Simulation summary

Within DFT (PBEsol), the (100) surface of Ga5As4Sb (I-4m2) (4.1 Å film) is found to have an electron affinity of 3.9 eV.
Within DFT (PBEsol), a (11-20) film of SrAlSiH (about 8 Å thick) is found to have an electron affinity of 3.6 eV.
Within AM05, the point defect Zn(Mn) in Sr3MnN3 (Cmcm) (1 out of 4) (remark: doubtful: the moment doesn't fit the electron count, so bands are partly filled on this k-mesh) is found to have a net spin moment of the cell of 2.744 μB and a largest spin moment on one atom of 1.484 μB.
Within rMS-RPBEl, the point defect Mn(Mg) in MgLaPt2Al2 (P-3m1) (1 out of 6) (remark: doubtful: it includes the strain energy of another functional's geometry) is found to have a substitution energy of 0.1 eV.
Within r2SCAN+SOC, Ga7HgP4As4 (P1) (middle pair) (remark: doubtful: it includes the strain energy of another functional's geometry) is found to have an interaction energy of the pair (negative for attraction) of -0.124 eV.
Within MACE-MPA-0 (machine-learned potential), MnAsSeS3 (P-1) (remark: doubtful: it includes the strain energy of another functional's geometry) is found to have an energy of mixing from MnAsSe4 and MnAsS4 in the C2/m structure of 0.333 meV/atom.
Cs2SnBr4I2 (I4/mmm) was studied in M06-SX, where its electron effective mass equals 0.36 m_e.
Within BEEF-vdW, a (11-20) slab of Mg4Pd2GaAl (P-6m2) (6.6 Å thick) (remark: doubtful: it includes the strain energy of another functional's geometry) is found to have a surface energy of 1.0 J/m2.